{"compound": "AlIrMg2", "space_group": "F-43m, #216", "method": "r²SCAN", "density [g/cm³]": 7.12, "energy above competing phases [meV/atom]": 126, "cohesive energy [eV/atom]": 3.97, "states at Fermi level [per eV per atom]": 0.39}
{"compound": "CaSr4O5", "space_group": "I4/m, #87", "method": "r²SCAN", "energy of formation [eV per atom]": -3.01}